RPBE//r2SCAN+rVV10 gives the etch step *PdF + *F → PdF2(g) (the Pd is an adatom, and takes F from the terrace) on Pd(111) with 1.0 F per nm² on its terrace (1.05 nm² cell) (remark: not checked against measurements; its electronic state is in doubt; the open-shell product is less sure; the saddle may be that of another motion) an effective barrier including desorption, defined as the largest rise from any state to a later state of 1.93 eV. r2SCAN molecular dynamics predicts that one impact of a neutral 15 eV Ar atom on clean amorphous Al₂O₃ surface (incident normally, aim point 0.1 Å from the uppermost atom, O, path passing top-level O at 0.10 Å and Al 0.5 Å below the top at 1.49 Å, slab at 0 K, depth is distance below the host's highest atom, negative above it) (remark: the total energy wasn't well conserved; one trajectory, not a mean; a learned potential made the glass) has a ΔPE at 348.9 fs of 5.46 eV. r2SCAN predicts that CdSe (space group F4̄3m, #216) (under uniaxial tension along [100], all other stress components relaxed) has an energy relative to the unstrained structure at 1% tensile strain of 0.2 meV atom⁻¹, an energy relative to the unstrained structure at 2.5% tensile strain of 1.4 meV atom⁻¹, an energy relative to the unstrained structure at 5% tensile strain of 6.0 meV atom⁻¹, an energy relative to the unstrained structure at 7.5% tensile strain of 14.0 meV atom⁻¹, an energy relative to the unstrained structure at 10% tensile strain of 25.7 meV atom⁻¹ and an energy relative to the unstrained structure at 12.5% tensile strain of 41.5 meV atom⁻¹. harmonic transition-state theory on optB88-vdW//rev-vdW-DF2 predicts that TiI* → Ti* + I* on Al-terminated Al₃Ti(110) with 10.7 C/nm² precoverage (slab cell with a surface area of 1.4 nm²) (remark: the same calculation in rev-vdW-DF2 missed its lab check on clean surfaces' barriers; the surface itself rearranges; the layer has a lower arrangement that the search missed; may include a further rebuilding of the surface) has a 200 °C forward rate constant, log10(k/s⁻¹) of 9.6, a 300 °C forward rate constant, log10(k/s⁻¹) of 10.1 and a 400 °C forward rate constant, log10(k/s⁻¹) of 10.4. RPBE//rev-vdW-DF2 gives the reaction Ir(MeCp)(chd)* + O* → Ir(cyclo[C(CH2)CHCHCHCH])(chd)* + OH* on Ir(211) precovered with 7.7 O per nm² (1.82 nm² cell, chd: 1,3-cyclohexadiene) (remark: an adsorbate's ring lies on the surface, and has nearly left its metal; an adsorbed state may be short-lived; the barrier may be too low, as DFT didn't follow the whole path) an activation energy relative to the separately adsorbed reactants of 0.94 eV. RPBE//r2SCAN+rVV10 gives the reaction O-ZnEt* + H2O → O-Zn(OH)* + C2H6 (co-reactant's ligand exchange; following O-H* + ZnEt2 → O-ZnEt* + C2H6; the grafted Zn is bonded to one O and one OH of the surface) on hydroxylated rutile-phase SnO₂(110) bearing 4.7 terminal and 4.7 bridging OH groups per nm² (in-plane supercell area 1.29 nm²) (remark: not checked against measurements; sensitive to the slab's thickness) an E_ads before reaction (negative = bound) of -0.27 eV and a reaction energy from separated reactants to separated products, best site found of -0.45 eV. r2SCAN+rVV10 gives the reaction Mg-O-H* + TiCl4 → Mg-O-TiCl3* + HCl (next cycle's ligand exchange; following O-H* + MgCp2 → O-Mg(C5H5)* + CpH and then O-Mg(C5H5)* + H2O → O-Mg(OH)* + CpH; the grafted Mg is bonded to two O and one OH of the surface) on α-cristobalite SiO₂(101) surface with 4.9 single silanol groups/nm² (A_cell = 1.63 nm²) (remark: other bonds change too; the reference surface relaxed to a lower form; the starting fragment isn't quite the equation's) a ΔZPE‡ relative to the adsorbed pre-reaction complex of -0.09 eV. harmonic transition-state theory on r2SCAN+rVV10//rev-vdW-DF2 gives Ru(CO)₅(ads) → Ru(CO)₄(ads) + CO(ads) on O-covered Ru(0001), initial O coverage 5.0 atoms nm⁻² (slab cell with a surface area of 1.59 nm²) (remark: the same calculation in rev-vdW-DF2 missed its lab check on clean surfaces' barriers; may be too fast, as any rise to the separated fragments isn't counted) a log₁₀ of the reaction probability per gas-surface collision at 300 °C, without blocking by the layer of 0.0. optB88-vdW//rev-vdW-DF2 gives the reaction cyclo[C(CH2CH3)(SiCl2)CHCHCHCH]* → (EtCp)* + SiCl2* on Ni/Si-terminated NiSi(010) (axes b < a < c) (remark: not checked against measurements) a surface reaction energy ΔE, each adsorbate in its own cell of -0.26 eV. r2SCAN+rVV10 gives Pt substituting for Ge in cristobalite-like GeSe₂ (space group I4̄2d, #122) (remark: this charge state isn't settled) a shortest Pt–Se separation, defect charge 0 of 2.39 Å and an off-centre displacement of the Pt atom at charge 0 of 0.34 Å. HSE06 predicts that a vacancy of F in CaF2 (space group Fm-3m) (net spin 0 μB at charge +1 and 1 μB at charge 0) (remark: from an extrapolated curve; such barriers missed their lab check, and real ones can be far lower) has an E_b,n (classical, CC diagram, q = +1 before capture) of 0.00 eV and an E_b (Marcus), electron capture, q = +1 of 0.00 eV. r2SCAN+rVV10 gives a Si atom (bonded to 3 Cl, and to Ta of the surface) of intact adsorbed Si2Cl6 on adsorbate-free cubic-phase TaN(100) with structural distortion (at a coverage of 0.65/nm²) (remark: the thin slab distorts; the surface is metastable, as it has a lower form; partly dissociated, with a bond stretched by over 18%) a distance from Si to its nearest bonded Cl neighbour of 2.07 Å, a maximum bond distance r_max(Si–Cl) of 2.28 Å, a d(Si–Ta_surf) of 2.82 Å and a height h above the top non-H atom of the adsorbate-free slab of 2.1 Å.